Calculated properties

LAK with a full core hole on r²SCAN geometries run on a-InGaZnO (In:Ga:Zn = 1:1:2), O atom (neighbours Ga at 1.87 Å (which has 4 O), Zn at 1.96 Å (4 O), Zn at 1.99 Å (4 O), Zn at 2.12 Å (4 O); 3.94 Å from the defect) at an O vacancy (charge +2; the missing O was bonded to 2 In and 2 Zn; nearest metals In at 2.0 Å, Zn at 2.4 Å, In at 2.5 Å, Zn at 3.2 Å and Zn at 3.3 Å), 1 eV smearing, energy calibration from the experimental ZnO peak position (remark: such values missed their lab check; a learned potential made the glass; includes a lasting rearrangement of the glass) finished: onset of the O K-edge absorption (where the cross-section reaches 0.25 Mb) = 532.47 eV, centroid of the O K-edge absorption (over 528 to 548 eV) = 538.31 eV, peak energy of the O K-edge absorption (1st of 2 peaks) = 535.3 eV, peak energy of the O K-edge absorption (2nd of 2 peaks) = 544.0 eV
PBE0-D3(BJ)//ωB97X-D3(BJ) run on gas-phase dissociation Cu(hfac)(vtms) → Cu(hfac) + SiMe3(vinyl), hfac: hexafluoroacetylacetonato, vtms: vinyltrimethylsilane (remark: not checked against measurements) finished: bond dissociation energy at 0 K = 1.90 eV
LAK on r²SCAN geometries run on a-InGaZnO (In:Ga:Zn = 5:1:3), Zn atom (neighbours O at 1.90, 1.93, 1.94 and 2.03 Å; nearest metal Zn at 2.90 Å; 2.32 Å from the defect) at interstitial H (charge +1; as a hydroxyl; nearest metals Zn at 2.3 Å, Zn at 2.6 Å, In at 2.6 Å, In at 2.6 Å and Ga at 2.8 Å) (remark: such values missed their lab check; a learned potential made the glass) finished: quadrupole coupling C_Q of ⁶⁷Zn = 17.8 MHz, field-gradient asymmetry η = 0.09
DFT-PBEsol run on wurtzite AlN alloyed with Mg and Ge at 16.7% and 16.7% of the cation sites, respectively, zero stress, one Al32Mg8Ge8N48 special quasirandom structure (SQS) finished: longitudinal sound speed along c at open circuit = 9.62 km/s
r²SCAN+rVV10 run on AlHMe2 adsorbed on hydroxylated monoclinic ZrO2(-111), with 4.5 bridging OH per nm², undissociated, 0.75 molecules/nm² (remark: a bond of the surface opens) finished: shortest bond from adsorbate C to surface Zr = 2.74 Å, shortest bond from adsorbate H to surface Zr = 1.98 Å, shortest bond from adsorbate Al to surface O = 1.87 Å, largest change in Al-H bond length on adsorption = 0.200 Å, largest change in Al-C bond length on adsorption = 0.097 Å
optB88-vdW//rev-vdW-DF2 run on conversion of BN* to B* + N* on a δ-Ni2Si(100) slab terminated by its Ni layer (bulk axes b < a < c) (remark: the same calculation in rev-vdW-DF2 missed its lab check; the saddle has no imaginary mode on a rigid slab; the surface itself rearranges) finished: activation barrier from the adsorbed reactant = 1.78 eV
HSE06 on r²SCAN+rVV10 geometries run on a free-standing (100) film of 2 cation layers cut from polar orthorhombic (Pca21) HfO2, polar axis c, in-plane lattice relaxed, with areas as cut, bare (remark: not checked against measurements; the film left that phase as it relaxed, and what it became depends on the search; the k-mesh can miss a band edge) finished: ionisation energy (mean of both faces) = 9.54 eV, electron affinity (mean of both faces) = 2.75 eV, calculated band gap (counting any surface states) = 6.79 eV
ωB97M-V/C-PCM//B3LYP-D4 run on the aqueous cleavage of the Si-O bond of Si(NH2)3-OSiH3 (a cluster model of silicon oxynitride) by water (helped by H3PO4), 3 further explicit waters, etchant at 1 mol/L, an alternative to the lowest path found, associative path (remark: this method missed its lab check) finished: Gibbs energy barrier at 25 °C (largest rise from the reactants or any minimum reached first) = 110.6 kJ/mol
transition-state theory on r²SCAN+rVV10 run on bare W(110) slab, reaction MoO2Cl2 → MoO2Cl* + Cl* at a full inhibitor layer of butanal (bound by butanal → C4H7O* + ½ H2; 4.0 per nm²), less one molecule per cell,, lateral cell area 1.48 nm², under 10 Pa of gas (remark: not checked against measurements; an unconfirmed saddle; with estimated vibrations) finished: log10 of the prefactor of the reaction from the adsorbed state in s⁻¹ (400 °C) = 13.2, log10 of the rate constant of the reaction from the adsorbed state in s⁻¹ (400 °C) = 12.5
HSE06 on r²SCAN geometries run on amorphous GaZnO_x (Ga/Zn = 1/1), Zn atom (bonded to 5 O; 3.93 Å from the defect) at an O vacancy (charge +2; the missing O was bonded to 2 Ga and 1 Zn; nearest metals Zn at 2.7 Å, Ga at 2.7 Å, Ga at 3.1 Å, Zn at 3.7 Å and Ga at 3.8 Å) (remark: such values missed their lab check; a learned potential made the glass) finished: quadrupole coupling C_Q of ⁶⁷Zn = -28.1 MHz
DFT-r2SCAN run on amorphous In-Ga-Zn oxide (In:Ga:Zn = 4:2:3), O atom (bonded to 2 In and 1 Ga; to 2 In and 2 Ga without the defect; 3.03 Å from the defect) at an O vacancy holding one H (charge +1; as H on metal; the missing O was bonded to 1 In, 1 Ga and 1 Zn; nearest metals Ga at 2.0 Å, Zn at 2.0 Å, In at 2.2 Å, In at 3.2 Å and In at 3.3 Å) (remark: such values missed their lab check; a learned potential made the glass; includes a lasting rearrangement of the glass) finished: quadrupole coupling C_Q of ¹⁷O = 4.65 MHz, field-gradient asymmetry η = 0.48
r²SCAN+rVV10 run on 3R-molybdenum disulfide (No. 160), Fe interstitial defect (Fe(i)) finished: distance from the Fe atom to its nearest neighbour, S (charge +2) = 2.32 Å, distance from the Fe atom to its nearest neighbour, S (charge +1) = 2.29 Å, distance from the Fe atom to its nearest neighbour, S (charge 0) = 2.09 Å, distance from the Fe atom to its nearest neighbour, S (charge -1) = 2.09 Å
DFT-r2SCAN run on CaZn2Ge2 (No. 139), DFT-r2SCAN optimised crystal structure finished: mean Fermi velocity = 7.90 ×10⁵ m/s
transition-state theory on HSE06-D3(BJ)//r²SCAN+rVV10 run on amorphous Si3N4 film surface with NH2 and NH site densities of 4.3 and 4.3 nm⁻², respectively, bis(ethylcyclopentadienyl)ruthenium adsorbed on a full inhibitor layer of CF3COOH (bound by CF3COOH + NH2* → C2O2F3* + NH3; 3.4 per nm²), lateral cell area 1.16 nm², under 10 Pa of gas (remark: not checked against measurements; one patch of a glass that a learned potential made; the slab has a lower form; with estimated vibrations) finished: log10 of the equilibrium fractional coverage by the intact molecule, ignoring reactions (250 °C) = -9.6
LDA on rescaled PBEsol geometries run on lead(2 2 3) surface (No. 225), vicinal to (111), no surface reconstruction (remark: not checked against measurements) finished: surface energy = 0.48 J/m2 [expt.: Pb (fcc, Fm-3m): mean surface energy 0.61 J/m² (value for 0 K)]
r²SCAN+rVV10 run on AlN(10-10) with NH2 on every surface Al and H on every surface N, one per atom, reaction N-AlMe(OiPr)* + H → N-AlMe* + iPrOH (ligand's removal by a hydrogen atom; following N-H* + AlMe2(OiPr) → N-AlMe(OiPr)* + CH4; the grafted Al is bonded to one N and one NH2 of the surface), 0.93 nm² surface cell finished: zero-point correction to the activation barrier (from the adsorbed state) = 0.02 eV, zero-point correction to the transition-state energy (relative to the separated reactants) = 0.11 eV, zero-point correction to the adsorption energy before reaction = 0.09 eV, zero-point correction to the reaction energy (from the separated reactants to the separated products) = 0.27 eV
DFT-r2SCAN run on YIrSi (No. 62), r2SCAN-relaxed structure, b < a < c finished: ballistic conductance per area (across the (111) plane) = 0.289 ×10¹⁵ S/m²
HSE06 on r²SCAN geometries run on germanium (No. 227), periodically ordered alloy containing 1 Sn_Ge per 2 Ge lattice sites, cell formula GeSn, SG F-43m, charge 0, shear plane (111), shear direction [11-2], other σij = 0 (remark: not checked against measurements; a rough estimate, from a coarse k-mesh; earlier instabilities weren't tested) finished: ideal shear strength (estimated at r2SCAN's peak strain) = 4.29 GPa
DFT-HSE06 run on corundum (alumina), Sb-on-Al substitution (SbAl), charge +1, spin 1/2, about C3 symmetry, nucleus: Al with 6 O at 1.84 to 1.98 Å, 3.25 Å from the atom with the most spin, mean of 3 alike (remark: this charge is never the stable one; the isotropic part lacks core polarization) finished: isotropic ²⁷Al hyperfine coupling a = -3.30 MHz, axial ²⁷Al hyperfine coupling b (A∥ = a + 2b) = 0.47 MHz
rev-vdW-DF2 run on SiH3Br adsorbed on Mo(111) finished: shortest bond from adsorbate Si to surface Mo = 2.52 Å, shortest bond from adsorbate H to surface Mo = 1.85 Å, shortest bond from adsorbate Br to surface Mo = 2.68 Å, longest Si-H bond length within the adsorbate = 1.78 Å, Si-Br bond length within the adsorbate = 2.49 Å
DFT-r2SCAN run on O2 interstitial in amorphous Ga2O3, charge -1, as a superoxide ion, with O bonded to no metal, and O bonded to Ga at 2.09 Å, Ga at 2.26 Å (remark: a learned potential made the glass) finished: O-O bond length = 1.327 Å, highest harmonic wavenumber of the defect's atoms, with the host held = 1163 cm-1, mean Bader charge of that O = -0.39 e
rev-vdW-DF2 run on CH3N on (110)-oriented tetragonal MoSi2 with a mixed Mo/Si terminating layer (remark: this method missed its lab check) finished: formation energy (against CH4(g), NH3(g) and H2(g)) = -0.12 eV
DFT-HSE06 run on ordered Hf0.5Zr0.5O2 (No. 7), defect pair of a N-on-O substitution and a Si-on-Hf substitution (NO–SiHf), ordered alloy, ground-state structure in each charge state (remark: the supercell may bias an open shell's anisotropy; not checked against measurements) finished: lowest principal value of the elastic dipole (positive if it expands the crystal) (charge +2, Fermi level at the valence band top) = -5.9 eV, middle principal value of the elastic dipole (positive if it expands the crystal) (charge +2, Fermi level at the valence band top) = 2.9 eV, highest principal value of the elastic dipole (positive if it expands the crystal) (charge +2, Fermi level at the valence band top) = 12.8 eV
HISS run on V_N near the SiO2/Si3N4 interface, depth 5.8 Å in a-Si3N4 from interface 1, site with 3 Si bonds, Fermi level at the a-Si3N4 valence-band maximum, referenced to N2 molecules (remark: one site in one model; includes a wider rearrangement of the stack; the carrier is trapped on other atoms nearby; not converged with the cell's size; not checked against measurements) finished: formation energy (charge +2) = 1.29 eV
HSE06 on r²SCAN+rVV10 geometries run on monoclinic (P21/c) HfO2 with Ce on 6.25% of the cation sites, clamped to the polar phase's (111) plane at +3% biaxial strain, in its own lowest orientation, one quasi-random Hf30Ce2O64 cell (remark: not checked against measurements) finished: highest filled level relative to the polar Pca21 film's (aligned at the anions) = -0.13 eV, lowest empty level relative to the polar Pca21 film's (aligned at the anions) = 0.15 eV
DFT-r2SCAN run on yttrium aluminum garnet (YAG), N interstitial defect (N(i)) (remark: this charge state isn't settled) finished: distance from the N atom to its nearest neighbour, O (charge +3) = 1.28 Å, distance from the N atom to its nearest neighbour, O (charge +2) = 1.36 Å, distance from the N atom to its nearest neighbour, O (charge 0) = 1.36 Å, distance from the N atom to its nearest neighbour, O (charge -1) = 1.48 Å, distance from the N atom to its nearest neighbour, Al (charge -3) = 1.79 Å
LAK ΔSCF on r²SCAN geometries run on amorphous InGaZnO4 of low density (5.53 g/cm³), O atom (neighbours Zn at 1.95 Å (which has 5 O), Zn at 1.97 Å (4 O), In at 2.11 Å (6 O), Zn at 2.30 Å (4 O); 2.5 Å from the defect) at interstitial H (charge -1; as H on metal; nearest metals Zn at 1.7 Å, In at 1.9 Å, Zn at 3.0 Å, Ga at 3.3 Å and Ga at 3.5 Å) (remark: not checked against measurements; a learned potential made the glass; usually not the lowest form at this charge; without the cell's charged background, about 0.2 eV higher per unit of positive charge) finished: core-level O 1s binding-energy shift (relative to its element's mean in the defect-free film) = -0.64 eV
ωB97M-V/C-PCM//B3LYP-D4 run on aqueous cleavage of the Si-N bond of Si(SiH3)(NH2)2-NHSiH3 (a cluster model of silicon-rich nitride) by HF, 3 extra explicit H2O, [etchant] = 1 M, associative alternative to the lowest pathway found (remark: this method missed its lab check; ωB97M-V's Si-N barriers are far below those from measured etch rates) finished: Gibbs energy barrier at 25 °C (largest rise from the reactants or any minimum reached first) = 81.3 kJ/mol
DFT-r2SCAN run on bcc-Mo(110)/W5Si3/bcc-Mo(110) with a roughly 10 Å melt-quenched W5Si3 layer, 3 small samples computed, value for the lowest in energy, bottom layer written first and top layer last, close-packed atomic rows parallel (remark: this method missed its lab check; a learned potential made the glass; the film is partly ordered; it has moments that may be an artifact) finished: rigid work of separation (at the weakest rigid cut) = 4.86 J/m², relaxed work of separation (at the weakest rigid cut) = 3.86 J/m², rigid work of separation (between the lower Mo and the W5Si3) = 5.63 J/m², rigid work of separation (between the W5Si3 and the upper Mo) = 5.51 J/m²
LC-ωPBE-D3(BJ)/SMD//B3LYP-D4 run on wet chemical oxidation of the Si-Si bond in silicon (cluster model SiH2(SiH3)-SiH3) by aqueous ClO⁻, 1 M etchant plus 3 more explicit water molecules, one-step oxidation channel, not the lowest channel identified (remark: this method missed its lab check) finished: Gibbs energy barrier at 25 °C (largest rise from the reactants or any minimum reached first) = 84.0 kJ/mol
LAK on r²SCAN geometries run on a-InGaZnO (In:Ga:Zn = 3:1:2), O atom (bonded to 1 In, 1 Ga and 2 Zn; 2.79 Å from the defect) at interstitial H (charge +1; as a hydroxyl; nearest metals Zn at 2.3 Å, Zn at 2.3 Å, In at 2.6 Å, In at 2.9 Å and In at 3.0 Å) (remark: such values missed their lab check; a learned potential made the glass) finished: quadrupole coupling C_Q of ¹⁷O = -2.42 MHz
r²SCAN+rVV10//rev-vdW-DF2 run on the reaction Al(CH3CH(CH2)CH3)3Cl* → Al(CH3CH(CH2)CH3)2Cl* + CH3CH(CH2)CH3* on Al-terminated Al3Ti(110) (remark: the same calculation in rev-vdW-DF2 missed its lab check; no saddle, as the path falls straight to the products) finished: energy of the proposed path's top above the adsorbed reactant = 0.41 eV